crystal, space group, system, theory, remark, result
SrF2, I4/mmm, "neutral Sr interstitial, under -2.25% of biaxial strain in the (001) plane, 24-atom cell", HSE06, -, calculated largest energy gap near the Fermi level 8.235 eV; calculated HOMO-LUMO gap 0.946 eV
SnPt₂S₆, No. 164, "Ptᵢ[0] defect, 36 atoms per supercell", HSE06@PBE, -, calculated largest energy gap near the Fermi level 0.666 eV; calculated HOMO-LUMO gap 0.666 eV
WMoO₆, No. 63, "Nb_W defect, site fraction 1/4", PBE, -, calculated largest energy gap near the Fermi level 0.559 eV; calculated HOMO-LUMO gap 0.000 eV
GeSi₅, No. 164, "Cuᵢ[0] defect, 48 atoms per supercell", B3LYP, doubtful, calculated largest energy gap near the Fermi level 0.388 eV; net spin magnetisation per cell 0.498 μ_B; largest on-site spin moment 0.033 μ_B